Formula & Symmetry & Case & experiment & Theory & Remark & Result \\
\hline
Ag$_{3}$Cu$_{5}$ & P4mm, no. 99 & Pd-for-Ag substitution (PdAg) (site 2 of 3), 1/12 substitution & - & MS1 & - & density of states within about 0.4 eV of the Fermi level 0.294 states/eV per atom \\
HfNb$_{5}$B$_{4}$ & P4/m, no. 83 & - & - & DFT (r2SCAN) & - & density 8.805 g/cm³; mean distance to the nearest neighbour 2.225 Å; lattice constant a 6.250 Å; lattice constant c 3.313 Å; mean distance from Nb to its 6 nearest neighbours 2.518 Å; mean distance from Hf to its 6 nearest neighbours 2.660 Å \\
CoPt$_{3}$CuNi$_{3}$ & C2, no. 5 & - & - & DFT (r2SCAN) & - & mean distance from Ni to its 12 nearest neighbours 2.619 Å; mean distance from Cu to its 12 nearest neighbours 2.622 Å \\
Sc$_{4}$GeN$_{3}$ & P6$_{3}$/mmc, no. 194 & - & - & PET-OMat-S (machine-learned potential) & - & formation energy -1.67 eV per atom \\
Hf4CuSi & P4/mcc & - & - & hybrid DFT (HSE06) & - & density of states within about 0.4 eV of the Fermi level 0.736 states/eV per atom \\
Cd2OS & Pnma & Hg substituting for Cd (4-fold site), 1 in 16 & - & DFT-PBEsol & - & theoretical gap between filled and empty levels 0.000 eV \\
TaNbCo$_{2}$ (010) & P2$_{1}$/m, no. 11 & slab thickness = 5.9 Å & - & DFT (LDA) & doubtful: it includes the strain energy of another functional's geometry & surface energy 2.95 J/m² \\
Nb12TaMo3 & Amm2 & - & - & DFT (r2SCAN) & - & density 9.418 g/cm³; mean distance to the nearest neighbour 2.815 Å; lattice constant a 6.543 Å; lattice constant b 6.540 Å; lattice constant c 13.05 Å; mean distance from Mo to its 8 nearest neighbours 2.820 Å \\
Ti2Nb2C3N & R-3m & - & - & DFT (r2SCAN) & - & lattice constant a 3.102 Å; lattice constant c 30.40 Å; density 6.519 g/cm³; mean distance to the nearest neighbour 2.182 Å; shortest distance between two atoms 2.153 Å \\
RbLiCrO4 & P31c & neutral Cr vacancy, 42-atom cell, from the pure elements & - & DFT-PBEsol & - & formation energy 14.95 eV \\
zinc blende CdTe & F-43m, no. 216 & Sn-for-Cd substitution (SnCd), 1/16 substitution & undoped CdTe (F-43m): band gap = 1.44 eV (298 K) & CAM-B3LYP & - & theoretical widest gap near the Fermi level 3.343 eV; theoretical gap between filled and empty levels 3.343 eV \\
AgCl6Cs2Ir & Fm-3m, cubic & - & - & DFT-PBEsol & - & hole mass (harmonic mean over directions) 2.314 m_e; shear modulus (Hill average) 13.78 GPa; Young's modulus (Hill average) 36.76 GPa; elastic constant C11 54.43 GPa; elastic constant C12 28.05 GPa \\
PtCd$_{2}$Ag$_{2}$ & Cm, no. 8 & - & - & hybrid DFT (HSE06) & - & formation energy -0.20 eV per atom \\
Ni$_{2}$AuZn & - & (100) slab, ~8 Å thick, indexed on the ordered crystal's axes, outermost Au replaced by Pt & - & hybrid DFT (HSE06) & doubtful: the cells may be in different spin or electronic states, so their differences needn't come from the stated change & density of states within about 0.2 eV of the Fermi level 0.307 states/eV per atom \\
Ga$_{2}$InB$_{3}$AsSb$_{5}$ & Pmm2, no. 25 & - & - & PET-OMAD-S (machine-learned potential) & - & longitudinal speed of sound in a polycrystal 4.421 km/s; transverse speed of sound in a polycrystal 2.434 km/s; elastic Debye temperature 285.5 K \\
Pd$_{3}$CuGa$_{2}$ (110) & P4/mmm, no. 123 & slab thickness = 8.9 Å & - & hybrid DFT (HSE06) & doubtful: it includes the strain energy of another functional's geometry & surface energy 1.03 J/m² \\
Ba$_{2}$Ag$_{4}$InSn$_{3}$ & C222, no. 21 & Al-for-Sn substitution (AlSn) (5-fold site), 1/9 substitution & - & SevenNet-l3i5 (machine-learned potential) & - & substitution energy 0.48 eV \\
Sr2InSn & Fm-3m & neutral In-on-Sn antisite, 32-atom cell & - & hybrid DFT (HSE06) & - & density of states within about 0.4 eV of the Fermi level 0.503 states/eV per atom \\
TaMo$_{3}$S$_{4}$Se$_{4}$ & - & 2D sheet & - & DFT (r2SCAN) & - & lattice constant a 3.304 Å; lattice constant b 11.41 Å; height between the outermost atoms 3.486 Å \\
RhPt$_{3}$Pd$_{3}$ & R-3, no. 148 & neutral antisite Pd on the Pt sublattice (PdPt), calculated in a cell of 28 atoms & - & rev-vdW-DF2 & - & density of states within about 0.4 eV of the Fermi level 1.624 states/eV per atom \\
ScHf4Rh5 & P4/mmm & (110) surface, 9.2 Å film & - & DFT (r2SCAN) & - & mean distance to the nearest neighbour 2.696 Å; distance between the film's outermost nuclei 7.130 Å; shortest distance between two atoms 2.572 Å \\
LaIr$_{2}$SnSb (100) & P4/nmm, no. 129 & slab thickness = 8.8 Å & - & HISS+SOC & - & work function 4.09 eV \\
CaLa$_{3}$Se$_{4}$ & Pm-3m, no. 221 & neutral vacant Se site (VSe) (next to 6 La), calculated in a cell of 32 atoms & - & hybrid DFT (HSE06) & - & density of states within about 0.4 eV of the Fermi level 0.407 states/eV per atom \\
Fe$_{2}$Pt$_{2}$Ni$_{5}$ (001) & C2/m, no. 12 & slab thickness = 12.5 Å & - & DFT (r2SCAN) & - & density of states within about 0.2 eV of the Fermi level 0.852 states/eV per atom; spin polarisation near the Fermi level -66.06 %; largest spin moment on one atom 3.288 μB \\
MnNi$_{3}$Zn$_{2}$ (10-10) & P-3m1, no. 164 & slab thickness = 3.5 Å & - & DFT (r2SCAN) & - & net magnetic moment 0.83 μB per atom \\
Pb$_{3}$Se$_{2}$Te (110) & P2/m, no. 10 & slab thickness = 7.6 Å & - & hybrid DFT (HSE06) & - & theoretical band gap 1.23 eV \\
Ru2Ir3Co2 & C2/m & (100) surface, 4.3 Å film & - & hybrid DFT (HSE06) & doubtful: the run may have ended in a false, metastable or unconverged electronic or spin state & net magnetic moment 1.00 μB per atom \\
Ti$_{2}$C & I4$_{1}$/amd, no. 141 & Sb-for-Ti substitution (SbTi), 1/16 substitution & - & TM & doubtful: it includes the strain energy of another functional's geometry & substitution energy 2.80 eV \\
MgCo5Ga4 & P4/mmm & (110) surface, 8.1 Å film & - & MACE-MPA-0 (machine-learned potential) & - & surface energy 1.52 J/m² \\
Ti2Pt3Zn2 & R-3m & (0001) surface, 13.2 Å film & - & DFT-PBEsol & - & work function 4.51 eV \\
ThZn$_{4}$ & I4/mmm, no. 139 & - & - & hybrid DFT (HSE06) & - & density of states within about 0.4 eV of the Fermi level 0.425 states/eV per atom \\
Ag2AuGaF6 & C2/m & (010) surface, 4.3 Å film & - & HISS & - & theoretical smallest direct gap 4.232 eV \\